First-principles data

wurtzite AlN (P63mc), Mo on Al's site, in its lowest form at each charge | HSE06 (remark: not checked against measurements) | relaxation volume in charge state +1 with the Fermi level at the valence band maximum: 5.1 Å3 | relaxation volume ΔV_rel of the +1 charge state, Fermi energy at the conduction band edge: 12.1 Å3 | dΔE_f/dε for (001) in-plane biaxial strain (positive in tension), q = +1, εF = 0 at the VBM: -70 meV/% | strain derivative of the defect formation energy under uniaxial tension along [100], charge state +1, Fermi level at the VBM: -25 meV/%
greenockite (cadmium sulfide), Co_Cd center | DD-RSH-CAM (remark: this method missed its lab check) | only stable charge state q: 0.00 e
Br adsorbed on clean Al(111), coverage 7.3 nm⁻², reaction HBr(g) → Br(surface) + 1/2 H2(g), lateral cell area of 0.83 nm² | rev-vdW-DF2//r²SCAN+rVV10 (remark: r2SCAN+rVV10 missed its lab check; a rebuilt layer, which a real surface needn't reach) | mean ΔE_rxn from zero up to this coverage: -1.33 eV
Mo(N(CH3)2)3 adsorbed on Si-terminated tetragonal MoSi2(112) precovered with 14.5 Si per nm², simulation cell of 1.65 nm² in the surface plane | optB88-vdW//rev-vdW-DF2 (remark: the same calculation in rev-vdW-DF2 missed its lab check on clean surfaces; the surface itself rearranges; an adsorbed state may be short-lived; the search may have missed a lower arrangement of the layer) | E_form using solid Mo and CH₄, NH₃ and H₂ gases as references: 4.63 eV | change in E_ads with respect to the pristine surface (positive = less strongly bound): 1.86 eV
nitrogen incorporated in place of oxygen in an amorphous oxide of In, Ga and Zn in the atomic ratio 10:1:1, oxygen site, nearest neighbors in the defect-free cell: Zn 1.97 Å, In 2.13 Å, Ga 2.15 Å, In 2.21 Å | r2SCAN (remark: a learned potential made the glass; not checked against measurements, and a related check on crystals missed; the RPA puts such levels lower in energy; one site in one model) | E_CBM - E(-1/+1): 0.09 eV
amorphous In-Ga-Zn oxide (In:Ga:Zn = 3:2:1), O atom (bonded to 1 In, 1 Ga and 1 Zn; 2.63 Å from the defect) at an O vacancy holding two H (charge 0; as two H on metals; the missing O was bonded to 2 In, 1 Ga and 1 Zn; nearest metals Zn at 1.9 Å, Ga at 2.1 Å, In at 2.5 Å, In at 3.1 Å and In at 3.6 Å) | r2SCAN (remark: not checked against measurements; a learned potential made the glass; with the core hole its sign may differ) | initial-state oxygen 1s core-electron binding energy minus its mean value in the film without defects: -0.19 eV | O 1s binding energy shift in the initial-state approximation, relative to the same atom without the defect: -0.07 eV
o-phase Hf₀.₅Zr₀.₅O₂ with W(001) top and bottom electrodes, O atom (bonded to 1 Hf at 2.10 Å and 2 Zr at 2.12 to 2.17 Å; 3.9 Å into the orthorhombic Hf0.5Zr0.5O2 from the electrode's outer plane that the polarization points away from) in a stack | r²SCAN ΔSCF (remark: atoms' shifts narrowly missed their lab check; one small model of the interface; the oxide's binding energies are probably too high) | EB(O 1s) relative to EF, calibrated to one measured peak: 530.62 eV
C-type yttrium oxide, Hᵢ center, μi = μi(pure element) for every species | r²SCAN with HSE06 band edges (remark: a lower state may be missing; not checked against measurements) | E_form (EF at midgap): 0.12 eV | defect charge state q (EF at midgap): 1 e
one Mo atom on free-standing pristine graphene, at 4% biaxial tension, at the transition state for passing through | r²SCAN+rVV10 | perpendicular distance from the mid-plane of the sheet: 0.35 Å | Bader effective charge of Mo, positive for electron loss: 1.47 e | Hirshfeld atomic spin moment, Mo: 0.50 Bohr magnetons | total magnetisation: 0 Bohr magnetons | shortest Mo–C distance d_min: 1.93 Å | distortion energy of the sheet: 11.46 eV
B2 YAu, r²SCAN geometry | LAK | average carrier speed at the Fermi level: 7.66 ×10⁵ m/s
isolated neutral Ga–Mo diatomic system, lowest state identified, atoms colliding head-on, vs. initial relative kinetic energy | scalar-relativistic ωB97M-V (remark: not checked against measurements) | apsis of the collision at 1000 eV: 0.613 Å | apsis of the collision at 3000 eV: 0.4371 Å
wurtzite-type GaN with scandium substituted on 33.3% of the cation sites, (0001) thin film, in-plane biaxial strain +1%, one Ga₃₂Sc₁₆N₄₈ quasirandom supercell, homogeneous ferroelectric switching along the path through the planar h-BN-like configuration | r2SCAN (remark: the same calculation in r2SCAN+rVV10 missed its lab check; real films switch at far lower fields) | intrinsic Ec from the steepest slope of the path (forward): 22.4 MV/cm | intrinsic coercive field from the maximum slope of the switching path, backward: 22.5 MV/cm
Si(100)-(2×1), with one OH and one H on each dimer, and every OH on the same side of the row, reaction OH* + aniline → NHPh* + H2O, 1.18 nm² cell, gas at 10 Pa | transition-state theory on r²SCAN+rVV10 (remark: not checked against measurements; with estimated vibrations) | Arrhenius activation energy of the gaseous product's desorption step, 250 °C: 0.59 eV | log10 of the attempt frequency for desorption of the volatile product in s⁻¹ at 250 °C: 16.6 | lg(k_des/s⁻¹) for gaseous product desorption, T = 250 °C: 10.9
cubic beryllium telluride (F4̄3m), (110) APB with an in-plane rigid-body translation, sheared in-plane away from the ideal structure, repeat length 30 Å | TASK on r²SCAN geometries (remark: not checked against measurements) | calculated band-gap shrinkage: 0.128 eV | VBM shift relative to the perfect crystal: 0.082 eV | E_CBM − E_CBM(perfect crystal): -0.046 eV
β-Si3N4 (P63/m), interstitial H, charge 0, spin 1/2, about C3h symmetry, nucleus: H with 3 N at 2.43 to 2.44 Å and 3 Si at 2.68 to 2.69 Å, part of the defect and with the most spin | HSE06 (remark: this charge is never the stable one) | isotropic hyperfine constant a of the ¹H nucleus: 1375 MHz | axial component b of the ¹H hyperfine tensor (with A∥ = a + 2b): 1.20 MHz | integrated spin magnetization in the atom's Voronoi volume: 0.813 electrons | s contribution to the site's PAW-sphere spin magnetisation: 0.368 electrons
isolated neutral Zr–Te diatomic system, spin-polarized (unrestricted), lowest state found | scalar-relativistic CCSD(T) (remark: unlike r2SCAN's) | difference between the numbers of majority- and minority-spin electrons at 1.6 Å: 2 | difference between the numbers of majority- and minority-spin electrons at 1.8 Å: 0.00 | difference between the numbers of majority- and minority-spin electrons at 2 Å: 0.00 | difference between the numbers of majority- and minority-spin electrons at 2.2 Å: 0.00 | difference between the numbers of majority- and minority-spin electrons at 2.4 Å: 0.00
cubic boron arsenide (F4̄3m), Mg_B center, μi = μi(pure element) for every species | r²SCAN with HSE06 band edges (remark: not checked against measurements) | E_form (EF at midgap): 2.46 eV | defect charge state q (EF at midgap): -1 e
Ir(111), with a quarter layer of O in fcc hollows (2×2), C atom (bonded to H and 2 C, and to Ir of the surface; one of 4 alike) of intact adsorbed aniline, coverage 0.98 per nm² | r²SCAN ΔSCF on r²SCAN+rVV10 geometries (remark: not checked against measurements; a bond of the surface opens) | C 1s binding energy shift vs. gaseous aniline (reference C bonded to H and 2 C, bond lengths to non-H atoms 1.39 and 1.40 Å) after adding the work function of the surface without the adsorbate: 0.16 eV | initial-state part of the C 1s shift (relative to C bonded to H and 2 C in gaseous aniline, 1.39 and 1.40 Å from its heavy neighbours, after adding the adsorbate-free surface's work function): 2.75 eV | final-state (screening) part of the C 1s shift (relative to C bonded to H and 2 C in gaseous aniline, 1.39 and 1.40 Å from its heavy neighbours, after adding the adsorbate-free surface's work function): -2.59 eV
the gas-phase dissociation P(SiH3) → P + SiH3 | PBE0-D3(BJ)//ωB97X-D3(BJ) (remark: not checked against measurements) | bond cleavage energy at 0 K: 2.70 eV
rhombohedral Al₅Mo (R3̄c), jump of one matrix aluminum atom into an adjacent vacant aluminum site, atom moves 2.83 Å from a 12c aluminum site to a symmetry-related one, a shift of (-0.33, -0.67, 0) in direct coordinates | LAK + a wind-force scattering model (remark: the same calculation in r2SCAN missed its lab check; its sign is often wrong in transition metals) | electron-wind parameter K = ρZ_wind for I ∥ jump vector, counted negative when the wind drives the atom along the electron flow: -54 uOhm cm
a free-standing (001) film of 6 cation layers cut from monoclinic (P21/c) HfO2, 2×1 cell, bare, doped with 2 N for O and 1 O vacancy per 53 Å² cell, dopants in the second cation layer | one-shot HSE06 on r²SCAN+rVV10 orbitals and geometries (remark: not checked against measurements) | solution energy with NH₃ consumed and H₂O released: 3.102 eV per N
gas-phase reaction MgEt2 + H2O → MgEt(OH) + C2H6 | ωB97M(2)//PBE0-D3(BJ) (remark: not checked against measurements) | 298 K reaction enthalpy: -153.5 kJ/mol
adsorbate-free Cu (111) facet, O atom (bonded to 3 Cu of the surface) of reacted HO2 (split into OH (on Cu) and O (on Cu)), 1.14 nm⁻² coverage | r²SCAN ΔSCF on r²SCAN+rVV10 geometries (remark: other products may be lower) | EB(O 1s) (EF = 0, calibrated to one experimental line): 528.65 eV
OSiO(a) → SiO(a) + O(a) on the Al-terminated (110) face of Al₃Ti | harmonic transition-state theory on RPBE//rev-vdW-DF2 | log10 of the reverse rate coefficient in s⁻¹ per surface site at 300 °C, for unit coverages of the reacting species: 9.4
amorphous Ga-Zn oxide (Ga:Zn = 2:1), O atom (bonded to 2 Ga and 1 Zn; 3.02 Å from the defect) at interstitial H (charge -1; as H on metal; nearest metals Ga at 1.7 Å, Ga at 1.8 Å, Ga at 3.2 Å, Ga at 3.3 Å and Ga at 3.6 Å) | HSE06 on r²SCAN geometries (remark: such values missed their lab check; a learned potential made the glass; usually not the lowest form at this charge; includes a lasting rearrangement of the glass) | ¹⁷O quadrupolar coupling constant C_Q: 4.90 MHz
the aqueous cleavage of the Si-Si bond of SiH3-SiH3 (a cluster model of silicon) by water (helped by ethylenediamine), 3 further explicit waters, etchant at 1 mol/L, associative path | ωB97M-V/SMD//B3LYP-D4 (remark: this method missed its lab check) | electronic energy of the third intermediate relative to the separated reactants (with the bond broken and a new group on the center): -7.0 kJ/mol | electronic energy of the fourth transition state relative to the separated reactants (2 H transfers): 23.3 kJ/mol | electronic energy of the exit-channel complex relative to the separated-reactant asymptote: -101.8 kJ/mol
layer of adsorbed NO on Si-terminated C49 TiSi₂(021) (lattice parameters a < c < b), simulation cell of 1.36 nm² in the surface plane | rev-vdW-DF2 (remark: at best metastable in rev-vdW-DF2) | Φ(θ = 3.7 nm⁻²): 4.87 eV | mean Bader charge per adsorbate at 3.7 per nm²: -2.17 e
a free-standing (100) film of 6 cation layers cut from polar orthorhombic (Pca21) ZrO2, polar axis c, with 1 H2O taken up on each face per 26 Å² cell | HSE06 on r²SCAN+rVV10 geometries (remark: the same calculation in r2SCAN+rVV10 missed its lab check) | γ_surf (mean of both faces, relative to the crystal and free H2O at 0 K): 0.36 J/m² | energy of adsorption on the initially bare film, per H₂O (negative when energetically favoured): -1.621 eV
NH₃-mediated Si–O bond hydrolysis in Si(OSiH₃)F₂–OSiH₃ (SiO₂ cluster model) in water, plus 3 explicit H2O, etchant conc. 1 M, proceeding associatively | ωB97M-V/SMD//B3LYP-D4 (remark: this method missed its lab check) | Gibbs free energy barrier at 25 °C (largest rise from the reactants or any preceding minimum): 58.9 kJ/mol | log10 of the Eyring rate constant per bond (s⁻¹) at 25 °C and 1 M etchant: 2.5 | log k2 (Eyring, per bond, k2 in M⁻¹ s⁻¹, 25 °C, infinite dilution): 5.3
aq. reaction producing NH₃ + GeCl(OH)₃ from HCl + Ge(OH)₃(NH₂), in pure water, 1 M undissociated molecules, continuum solvation only | r²SCAN-D4/SMD//B3LYP-D4 (remark: checked against only a few measurements) | Gibbs free energy of reaction at 25 °C: -53.7 kJ/mol
Zn on Ta's site in amorphous TaC, mean over sites | r2SCAN (remark: not checked against measurements; a learned potential made the glass) | substitution energy with bulk Zn and bulk Ta as reference states: 2.71 eV
an antiparallel bilayer of PtSe2 on HfS2 in AbC BaC stacking, sites lettered from the bottom, anions in capitals, strained to a common lattice | optB86b-vdW (remark: not checked against measurements) | change in electrostatic potential from the bottom vacuum to the top vacuum: -114.9 mV | interlayer C-mode frequency (rigid-layer approximation): 11.5 1/cm | interlayer breathing frequency ωLB in the rigid-layer model: 26.1 1/cm